Computed values

formula, case, theory, remark, result
substitutional ruthenium on an molybdenum site in a-MoN, mean over sites, RPBE on r2SCAN geometries, not checked against measurements; a learned potential made the glass, substitution energy (against bulk Ru and bulk Mo) 1.29 eV
N-doped Mo(110) (one substitutional N in the topmost layer), N relaxes off the site, BEEF-vdW on rescaled rev-vdW-DF2 geometries, "the same calculation in rev-vdW-DF2 missed its lab check on pure metals; metastable, as the impurity lies lower away from the site", "substitution energy (N taken from gaseous NH3 minus 3/2 H2, Mo returned to solid Mo) 0.55 eV; segregation energy (from the like site 4.4 Å deep, negative if this site is favored) -2.00 eV"
single O-for-Si substitution 2.3 Å deep in the Mo/Si-terminated (110) slab of tetragonal MoSi₂, -, RPBE on rescaled rev-vdW-DF2 geometries, the same calculation in rev-vdW-DF2 missed its lab check on pure metals, "substitution energy (O taken from gaseous H2O minus H2, Si returned to solid Si) 3.81 eV; segregation energy (from the like site 4.5 Å deep, negative if this site is favored) -0.25 eV"
S in place of one Al atom in the top plane of the Al-terminated θ-CuAl2(001) surface, -, BEEF-vdW on rescaled rev-vdW-DF2 geometries, "the same calculation in rev-vdW-DF2 missed its lab check on pure metals; metastable, as the impurity lies lower away from the site", "substitution energy (S taken from gaseous H2S minus H2, Al returned to solid Al) -0.56 eV; segregation energy (from the like site 4.7 Å deep, negative if this site is favored) -1.24 eV"
In-doped Ru(101̄0) (one substitutional In in the topmost layer), -, BEEF-vdW on rescaled rev-vdW-DF2 geometries, the same calculation in rev-vdW-DF2 missed its lab check on pure metals, "substitution energy (In taken from gaseous InH3 minus 3/2 H2, Ru returned to solid Ru) -3.34 eV; segregation energy (from the like site 4.6 Å deep, negative if this site is favored) -2.39 eV"
Cu incorporated at one Si lattice site in the surface plane of NiSi(111) with mixed Ni–Si termination, axes b < a < c, BEEF-vdW on rescaled rev-vdW-DF2 geometries, the same calculation in rev-vdW-DF2 missed its lab check on pure metals, "substitution energy (Cu taken from solid Cu, Si returned to solid Si) 0.68 eV; segregation energy (from the like site 4.9 Å deep, negative if this site is favored) -0.42 eV"
Ag-doped Rh(100) (one substitutional Ag in the topmost layer), -, BEEF-vdW on rescaled rev-vdW-DF2 geometries, the same calculation in rev-vdW-DF2 missed its lab check on pure metals, "substitution energy (Ag taken from solid Ag, Rh returned to solid Rh) -0.17 eV; segregation energy (from the like site 3.7 Å deep, negative if this site is favored) -1.26 eV"
Mo occupying a single Si vacancy 2.6 Å below the MnP-type RhSi(011) surface with Si termination, axes b < a < c, rev-vdW-DF2, this method missed its lab check on pure metals, "substitution energy (Mo taken from solid Mo, Si returned to solid Si) 2.81 eV"
P in place of one N atom 2.4 Å below the N-terminated ε-TaN(10-11) surface, -, r2SCAN+rVV10 on rescaled rev-vdW-DF2 geometries, the same calculation in rev-vdW-DF2 missed its lab check on pure metals, "substitution energy (P taken from gaseous PH3 minus 3/2 H2, N returned to gaseous NH3 minus 3/2 H2) 3.07 eV; segregation energy (from the like site 4.8 Å deep, negative if this site is favored) -0.20 eV"
one chlorine atom incorporated on the aluminum sublattice of IrAl at 2.2 Å below the Al/Ir-terminated (110) face, -, r2SCAN+rVV10 on rescaled rev-vdW-DF2 geometries, the same calculation in rev-vdW-DF2 missed its lab check on pure metals, "substitution energy (Cl taken from gaseous HCl minus ½ H2, Al returned to solid Al) 6.58 eV; segregation energy (from the like site 4.4 Å deep, negative if this site is favored) -1.31 eV"
single Ni-for-Nb substitution 3.3 Å under the terminating Si plane of NbSi₂(101̄2), -, RPBE on rescaled rev-vdW-DF2 geometries, the same calculation in rev-vdW-DF2 missed its lab check on pure metals, "substitution energy (Ni taken from ferromagnetic solid Ni, Nb returned to solid Nb) 1.70 eV; segregation energy (from the like site 4.1 Å deep, negative if this site is favored) -0.57 eV"
Al in place of one Si atom 2.5 Å below the Si-terminated tetragonal WSi2(112) surface, -, RPBE on rescaled rev-vdW-DF2 geometries, the same calculation in rev-vdW-DF2 missed its lab check on pure metals, "substitution energy (Al taken from solid Al, Si returned to solid Si) 0.20 eV; segregation energy (from the like site 4.4 Å deep, negative if this site is favored) 0.01 eV"
substitutional molybdenum on an tantalum site in a-TaC, mean over sites, PBEsol on r2SCAN geometries, not checked against measurements; a learned potential made the glass, substitution energy (against bulk Mo and bulk Ta) 0.83 eV
Sn_Al defect 2.1 Å beneath the Al/Co-terminated (110) surface of CoAl, -, BEEF-vdW on rescaled rev-vdW-DF2 geometries, the same calculation in rev-vdW-DF2 missed its lab check on pure metals, "substitution energy (Sn taken from solid α-Sn, Al returned to solid Al) 1.80 eV; segregation energy (from the like site 4.1 Å deep, negative if this site is favored) -0.20 eV"
Hf in place of one Si atom 3.2 Å below the Si-terminated Mo3Si(110) surface, -, RPBE on rescaled rev-vdW-DF2 geometries, the same calculation in rev-vdW-DF2 missed its lab check on pure metals, "substitution energy (Hf taken from solid Hf, Si returned to solid Si) 1.85 eV"
Mo_Co defect 4.3 Å beneath the Co/Si-terminated (100) surface of CoSi, -, r2SCAN+rVV10 on rescaled rev-vdW-DF2 geometries, the same calculation in rev-vdW-DF2 missed its lab check on pure metals; the slab may have a lower magnetic state; the clean slab may be magnetic, "substitution energy (Mo taken from solid Mo, Co returned to ferromagnetic solid Co) 1.97 eV"